With DD-RSH-CAM, we obtain for a substitutional Sc impurity at the Ti site in tetragonal perovskite PTO (remark: this charge state isn't settled) a Sc–O nearest-neighbour bond length for charge +1 of 1.99 Å, a Sc displacement from the ideal lattice site, charge state +1 of 0.15 Å, a Sc–O nearest-neighbour bond length for charge -1 of 1.93 Å and a Sc displacement from the ideal lattice site, charge state -1 of 0.06 Å.
With HSE06 hybrid DFT, we obtain for a substitutional Sc impurity at the Ti site in PZT 50/50 (Pb2ZrTiO6) (space group R3m) (remark: this charge state isn't settled) a Sc–O nearest-neighbour bond length for charge +3 of 2.01 Å, a Sc displacement from the ideal lattice site, charge state +3 of 0.23 Å, a Sc–O nearest-neighbour bond length for charge -1 of 2.04 Å and a Sc displacement from the ideal lattice site, charge state -1 of 0.06 Å.
Calculations on a substitutional Sc impurity at the Zr site in monoclinic zirconium dioxide with DD-RSH-CAM yield a Sc–O nearest-neighbour bond length for charge +1 of 2.07 Å and a Sc displacement from the ideal lattice site, charge state +1 of 0.22 Å.